{"compound": "H2 adsorbed on silicon-terminated IrSi(011) (lattice axes b < a < c) with a precoverage of 8.9 Cl per nm²", "system": "simulation cell of 1.57 nm² in the surface plane", "method": "rev-vdW-DF2", "nearest-neighbour H_ads–Ir_surf distance [angstrom]": 1.81, "r(H–H) within the adsorbate [angstrom]": 0.87}